crystal  space group  system  method  remark  result
alpha-Al2O3  -  Pt_Al defect, in its lowest form at each charge  r²SCAN  not checked against measurements  relaxation volume in charge state 0 9.4 Å3
4H-SiC  -  Al_Si–B_Si complex, in its lowest form at each charge  DD-r²SCAN  not checked against measurements  relaxation volume at charge -1, Fermi level at the top of the valence band 0.4 Å3; relaxation volume (charge state -1, electron reservoir at the CBM) -0.1 Å3; biaxial strain coefficient of the formation energy ((001) plane, tensile strain positive) in charge state -1, Fermi energy at the valence-band maximum -5 meV/%; strain sensitivity of the defect formation energy under [100] uniaxial tensile stress, signed minimum over orientations (q = -1, Fermi level at VBM) -20 meV/%; maximum strain derivative of the defect formation energy over orientations, uniaxial tension along [100], charge state -1, Fermi level at the VBM 34 meV/%
C  Fd-3m  O on C's site next to S on C's site, in its lowest form at each charge  HSE06  -  relaxation volume at charge +1, Fermi level at the top of the valence band 11.3 Å3; relaxation volume (charge state +1, electron reservoir at the CBM) 12.1 Å3; lower bound over defect orientations of the formation energy change per unit tensile biaxial strain in the (001) plane, charge +1, Fermi level at VBM -680 meV/%; upper bound over defect orientations of the formation energy change per unit tensile biaxial strain in the (001) plane, charge +1, Fermi level at VBM -385 meV/%; strain sensitivity of the defect formation energy under [110] uniaxial tensile stress, signed minimum over orientations (q = +1, Fermi level at VBM) -365 meV/%; maximum strain derivative of the defect formation energy over orientations, uniaxial tension along [110], charge state +1, Fermi level at the VBM -120 meV/%
InP  -  P_In–Sn_In complex, in its lowest form at each charge  DD-r²SCAN  -  relaxation volume at charge +1, Fermi level at the top of the valence band -9.7 Å3; relaxation volume (charge state +1, electron reservoir at the CBM) 4.3 Å3; lower bound over defect orientations of the formation energy change per unit tensile biaxial strain in the (001) plane, charge +1, Fermi level at VBM 28 meV/%; upper bound over defect orientations of the formation energy change per unit tensile biaxial strain in the (001) plane, charge +1, Fermi level at VBM 45 meV/%; strain sensitivity of the defect formation energy under [110] uniaxial tensile stress, signed minimum over orientations (q = +1, Fermi level at VBM) -23 meV/%; maximum strain derivative of the defect formation energy over orientations, uniaxial tension along [110], charge state +1, Fermi level at the VBM 53 meV/%
sphalerite (ZnS)  -  Au_Zn defect, in its lowest form at each charge  r²SCAN  not checked against measurements  relaxation volume in charge state 0 5.5 Å3; minimum dE_f/dε over defect orientations for biaxial tensile strain in the (001) plane, charge state 0 -76 meV/%; (dE_f/dε_∥)_max over orientations, (001) biaxial strain, tension positive, q = 0 5 meV/%; minimum ∂E_form/∂ε over orientations, uniaxial tension along [110] with lateral relaxation, charge state 0 -49 meV/%; maximum ∂E_form/∂ε over orientations, uniaxial tension along [110] with lateral relaxation, charge state 0 3 meV/%
CdTe  -  V_Cd–V_Cd complex, in its lowest form at each charge  r²SCAN  not checked against measurements  relaxation volume at charge -2, Fermi level at the top of the valence band -39.6 Å3; relaxation volume (charge state -2, electron reservoir at the CBM) -65.1 Å3; lower bound over defect orientations of the formation energy change per unit tensile biaxial strain in the (001) plane, charge -2, Fermi level at VBM 40 meV/%; upper bound over defect orientations of the formation energy change per unit tensile biaxial strain in the (001) plane, charge -2, Fermi level at VBM 115 meV/%; strain sensitivity of the defect formation energy under [110] uniaxial tensile stress, signed minimum over orientations (q = -2, Fermi level at VBM) 18 meV/%; maximum strain derivative of the defect formation energy over orientations, uniaxial tension along [110], charge state -2, Fermi level at the VBM 80 meV/%
monoclinic ZrO2  -  Al_Zr–N_O complex, in its lowest form at each charge  DD-r²SCAN  not checked against measurements  relaxation volume at charge +2, Fermi level at the top of the valence band -2.6 Å3; relaxation volume (charge state +2, electron reservoir at the CBM) -2.0 Å3; biaxial strain coefficient of the formation energy ((001) plane, tensile strain positive) in charge state +2, Fermi energy at the valence-band maximum -48 meV/%; strain coefficient of the formation energy for uniaxial stress along [100], tension positive, charge state q = +2, E_F = VBM -20 meV/%
TiAlN2  I41/amd, tetragonal  Br_i defect, another low site, Br takes a site of N and pushes that atom out, Br next to 3 Al and 3 Ti and 11 N, host N displaced off the lattice sites, 0.10 Å from the nearest ideal N site  r²SCAN  rough, from a coarse k-mesh  Ω_rel 26.8 Å3
ordered Hf0.5Zr0.5O2  Pc, monoclinic  W_Hf–Y_Hf complex, an ordered alloy, in its lowest form at each charge  r²SCAN  not checked against measurements  relaxation volume at charge -1, Fermi level at the top of the valence band 5.2 Å3; relaxation volume (charge state -1, electron reservoir at the CBM) 3.1 Å3
α-quartz GeO2  -  Al_Ge–N_O complex, in its lowest form at each charge  r²SCAN  depends on the cell's size; not checked against measurements  relaxation volume at charge +1, Fermi level at the top of the valence band -1.1 Å3; relaxation volume (charge state +1, electron reservoir at the CBM) 5.6 Å3
β-Ga2O3  C2/m  Fe on Ga's site next to interstitial Li, in its lowest form at each charge  r²SCAN  not checked against measurements  relaxation volume at charge +1, Fermi level at the top of the valence band 7.8 Å3; relaxation volume (charge state +1, electron reservoir at the CBM) 15.0 Å3
rutile SnO2  P42/mnm, tetragonal  In_Sn–In_Sn complex, in its lowest form at each charge  HSE06  not checked against measurements  relaxation volume in charge state 0 10.6 Å3
AlAs  -  In_i defect, in the lowest form on its migration path  HSE06  a rival form or path lies close; not checked against measurements  relaxation volume at charge +3, Fermi level at the top of the valence band 25.5 Å3; relaxation volume (charge state +3, electron reservoir at the CBM) 15.2 Å3
ferroelectric orthorhombic HfO2  -  Cr_i defect, in the lowest form on its migration path  r²SCAN  not checked against measurements  relaxation volume in charge state 0 11.2 Å3
IrSi  Pnma, orthorhombic  argon trapped by the iridium vacancy, Ar next to 1 Ir and 5 Si, host Si displaced off the lattice sites  r²SCAN  rough, from a coarse k-mesh  Ω_rel 12.4 Å3
AlN  -  Y_Al–Zn_Al complex, in its lowest form at each charge  HSE06  not checked against measurements  relaxation volume at charge -1, Fermi level at the top of the valence band 16.5 Å3; relaxation volume (charge state -1, electron reservoir at the CBM) 9.5 Å3; biaxial strain coefficient of the formation energy ((001) plane, tensile strain positive) in charge state -1, Fermi energy at the valence-band maximum -484 meV/%; strain sensitivity of the defect formation energy under [100] uniaxial tensile stress, signed minimum over orientations (q = -1, Fermi level at VBM) -174 meV/%; maximum strain derivative of the defect formation energy over orientations, uniaxial tension along [100], charge state -1, Fermi level at the VBM -168 meV/%